GaEt3 adsorbed on Si(111), with one CH3 on each top Si atom, intact molecule, surface coverage 0.87 nm^-2
functional: r2SCAN+rVV10
min. nonbonded d(Ga···C), Ga in adsorbate, C in surface: 3.19 angstrom